Simulation summary

| Formula | Symmetry | Functional | Direction-averaged optical dielectric constant | Long-wavelength refractive index n_∞ averaged over polarisation directions | Optical anisotropy Δn (n_e − n_o) |
|---|---|---|---|---|---|
| Cs2Na2OI2 | I4/mmm | DFT (LDA) | 3.467 | 1.862 | 0.099 |